crystal	symmetry	case	functional	remark	result
phenol adsorbed on bare Ru(0001)	-	undissociated, 0.99 molecules/nm²	r2SCAN+rVV10	-	net Bader charge on the adsorbate -0.35 e; work function change on adsorption -1.18 eV
Ni2Al3	#164	point defect V_{Ni}	LAK + defect scattering theory	not checked against measurements	residual resistivity in the dilute limit (averaged over directions) 11.3 μΩ cm per at.%
(001)Si/Si4O5N2 structure	-	O atom (bonded to 2 Si at 1.63 to 1.65 Å with an angle of 121°; 5.3 Å from the defect's centre; 1.9 Å into the Si from the interface) at interstitial H (charge -1; 0.7 Å into the Si from the interface) in a stack	r2SCAN ΔSCF on HSE06 geometries	atoms' shifts narrowly missed their lab check; one small model of the interface	core-level O 1s binding-energy shift (relative to the same atom without the defect) -0.22 eV
the aqueous oxidation of the Si-Si bond of SiF-Si under the dimer of a nine-atom cage cut from Si(100) and capped with H (a cluster model of silicon) by H2O2	-	3 further explicit waters, etchant at 1 mol/L, multistep oxidation	PBE0-D3(BJ)/SMD//B3LYP-D4	this method missed its lab check; the change with temperature is unreliable	log10 of the Eyring rate per bond in s⁻¹ (80 °C, 1 mol/L of etchant) 0.8
interstitial K in amorphous SiBCN containing 8% H	-	EF = E_CBM − Eg/2	HSE06 on r2SCAN geometries	not checked against measurements; the glass is a bond-switching model; the guest binds to a flaw of the glass in some cells	most stable charge state 1 e
slab model of the orthorhombic Pca21 HfO2 (001) surface (free-standing, 8 cation layers)	-	polar along c, both faces bare and identified by their as-cleaved polarity	r2SCAN+rVV10	not checked against measurements; the film left that phase as it relaxed, and what it became depends on the search	effective coordination number in cation layer 1 (counted from the polarization's positive face) 4.9; effective coordination number in cation layer 2 (counted from the polarization's positive face) 6.4; effective coordination number in cation layer 3 (counted from the polarization's positive face) 6.7; effective coordination number in cation layer 4 (counted from the polarization's positive face) 6.7; effective coordination number in cation layer 5 (counted from the polarization's positive face) 6.7; effective coordination number in cation layer 6 (counted from the polarization's positive face) 6.7
F atom transfer from adsorbed SiFI3 to the Si-terminated NbSi2(10-12) surface, leaving SiI3*	-	-	harmonic transition-state theory on r2SCAN+rVV10//rev-vdW-DF2	the same calculation in rev-vdW-DF2 missed its lab check on barriers; the path may rise further; only an estimate, as no saddle converged	log10 of the forward rate constant in s⁻¹ (200 °C) 8.5; log10 of the forward rate constant in s⁻¹ (300 °C) 9.2; log10 of the forward rate constant in s⁻¹ (400 °C) 9.7; log10 of the backward rate constant in s⁻¹ (300 °C, per site at unit coverages) 1.2; log10 of the reaction probability per collision from the gas (300 °C) -2.1
amorphous InGaZnO4 with 3.4 oxygen atoms per nm² of its clean surface exchanged for bromine at 2 Br per O	-	lateral cell area of 1.16 nm²	RPBE//r2SCAN+rVV10	a rebuilt layer, which a real surface needn't reach; one patch of a glass that a learned potential made	shift of the vacuum level from the unmodified surface (against the potential deep in the slab) 0.23 eV
gas-phase reaction CoCp2 + Si(OH)(NH2)3 → Co(OSi(NH2)3)Cp + CpH	-	second reactant: a molecular model of a silanol on nitride; surface modeled: silicon nitride	ωB97M-V//ωB97X-D3(BJ)	not checked against measurements; another of the model's groups binds in the highest saddle, which may lie too low; part of the path wasn't followed, so the barrier may be higher	activation enthalpy at 298 K (from separated reactants, doublet path) 89.5 kJ/mol
W (110), bare	-	tetrakis(dimethylamido)hafnium adsorbed on a full inhibitor layer of trimethylamine (bound by NMe3 → C3H8N* + ½ H2; 3.4 per nm²), less one molecule per cell,, 1.48 nm² supercell, gas pressure 10 Pa	transition-state theory on rev-vdW-DF2//r2SCAN+rVV10	not checked against measurements; with estimated vibrations	log10 of the equilibrium fractional coverage by the intact molecule, ignoring reactions (250 °C) -9.0
copper	#225	substitutional Mg on the Cu site at the (111) intrinsic stacking fault	RPBE on r2SCAN geometries	not checked against measurements	segregation energy (on the site nearest the fault plane, negative if bound) -0.036 eV
D022 tantalum trialuminide	-	D0₂₂ phase	RPBE + Boltzmann transport	the same calculation in r2SCAN missed its lab check	phonon-limited resistivity at 373 K (along a) 33.3 μΩ cm; phonon-limited resistivity at 373 K (along c) 31.7 μΩ cm; phonon-limited resistivity at 373 K (averaged over directions) 32.7 μΩ cm
alpha-Al2O3	R-3c	interstitial Al, charge +1, atom: Al with 3 O at 1.79 to 1.80 Å and 1 Al at 2.18 Å, bonded to the defect's own Al	PBEsol ΔSCF on r2SCAN geometries	such values missed their lab check, which had only other elements	core-level Al 2p binding-energy shift (relative to the perfect crystal) -2.22 eV
amorphous SiO2 with one OH group to six Si (modelled as Si36O75H6)	-	reaction Si-OH + NH3 → Si-NH2 + H2O of one molecule with one Si-OH bond, at one 1.61 Å bond picked as typical, with the attacked Si bonded to 4 O, and the leaving O to 1 H and 1 Si at an angle of 119° to the bond, in the product	r2SCAN+rVV10	the glass is a bond-switching model	distance from the attacked Si to the molecule's N 1.68 Å
wurtzite gallium nitride	#186	point defect Ag_{Ga}, spin state with total moment 2 μB for defect charge 0 and 1 μB for defect charge -1	DD-r2SCAN	from an extrapolated curve; such barriers missed their lab check, and real ones can be far lower	classical capture barrier from the configuration-coordinate curves (electron capture at charge 0) 1.80 eV; classical capture barrier from the configuration-coordinate curves (hole capture at charge -1) 0.80 eV
CoSi2(111) without adsorbates, its outer trilayer consisting of one Co plane between two Si planes	-	Co atom (in C4CoO4; bonded to 4 C, and to Si of the surface; Co-C 1.75 to 2.02 Å, Co-surface Si 2.28 Å) of reacted Co2(CO)8 (split into 2 × C4CoO4 (on Co and Si)), adsorbate coverage of 0.91 per nm²	PBEsol ΔSCF on r2SCAN+rVV10 geometries	not checked against measurements; other products may be lower; less sure for a transition metal in a compound	core-level Co 2p3/2 binding-energy shift (relative to Co bonded to 5 C and Co in gaseous Co2(CO)8, after adding the adsorbate-free surface's work function) -2.36 eV
amorphous In-Zn-O with In:Zn = 1:1	-	O atom (neighbours Zn at 2.16 Å (which has 4 O), Zn at 2.27 Å (4 O), In at 2.30 Å (5 O), In at 2.35 Å (6 O), In at 2.40 Å (6 O)), defect-free, melt-quenched sample 4	LAK ΔSCF on r2SCAN geometries	not checked against measurements; a learned potential made the glass	core-level O 1s binding-energy shift (relative to its element's mean in the defect-free film) -0.19 eV
IrAl	#221	F_{i} diffusion, p(HF) = p(H2) = 1 bar, assuming a dilute solution and no compound formation	r2SCAN + harmonic transition-state theory	not checked against measurements; the real crystal is probably full of vacancies, unlike this ideal one	log10 of the permeability in atoms/(m s) (100 °C) -52.6; log10 of the permeability in atoms/(m s) (400 °C) -21.2; log10 of the permeability in atoms/(m s) (800 °C) -6.6
homogeneous gas-phase conversion of TaCl5 to Ta(N(CH3)2)Cl4 by ligand exchange with Al(N(CH3)2)3 releasing Al(N(CH3)2)2Cl	-	-	ωB97M-V//ωB97X-D3(BJ)	not checked against measurements; a lower saddle may exist	transition-state enthalpy at 298 K (relative to the separated reactants, singlet path, step 2 of 2) -78.9 kJ/mol
clean TiN (100) facet	-	reaction Mo(NtBu)2(NMe2)2 → Mo(NtBu)2(NMe2)* + NMe2* (Mo(NtBu)2(NMe2)2 = bis(tert-butylimido)bis(dimethylamido)molybdenum) at a full inhibitor layer of aniline (bound by aniline → C6H6N* + ½ H2; 4.5 per nm²), less one molecule per cell,, lateral cell area: 1.78 nm²	optB88-vdW//r2SCAN+rVV10	not checked against measurements; a higher saddle may lie on the way; from a constrained structure, not a true saddle; the inhibitors move aside, over an unknown barrier	transition-state energy (relative to the separated reactants) 2.16 eV; activation barrier (from the adsorbed state) 3.18 eV; shift of the transition-state energy by the inhibitor (inhibited less uninhibited surface, each at its best site) 4.78 eV
rhodium silicide	#62	rhodium–silicon divacancy	PBEsol + transition-state theory with r2SCAN vibrations	the same calculation in r2SCAN missed its lab check on diffusion in compounds; a lower path may exist	log10 of the defect's own diffusion coefficient in cm²/s at 300 °C (along c) -18.3
amorphous Ta2O5 with 4.7 OH per nm²	-	tetrakis(dimethylamido)hafnium adsorbed on a full inhibitor layer of acetylacetone (enol) (bound by Hacac + OH* → C5H7O2* + H2O; 3.1 per nm²), 1.27 nm² cell, gas at 10 Pa	transition-state theory on optB88-vdW//r2SCAN+rVV10	not checked against measurements; one patch of a glass that a learned potential made; the slab has a lower form; with estimated vibrations	log10 of the equilibrium fractional coverage by the intact molecule, ignoring reactions (250 °C) -5.3
gas-phase reaction SiH2Me2 → SiHMe2 + H	-	-	ωB97M(2)//PBE0-D3(BJ)	-	bond dissociation enthalpy at 298 K 393.8 kJ/mol
aqueous SiF2O(SiH2O) + HF ring-opening reaction (Si–O scission at SiF2-O, cluster model of strained SiO2)	-	3 added explicit waters, c(etchant) = 1 mol/L, along the associative path	LC-ωPBE-D3(BJ)/SMD//B3LYP-D4	this method missed its lab check; the change with temperature is unreliable; rough, as its top isn't a saddle	log10 of the Eyring rate per bond in s⁻¹ (80 °C, 1 mol/L of etchant) 6.5